## BaSbTe2F (P21/m)
vdW-DF3-opt2 results
volume: 30.9 Å³ per atom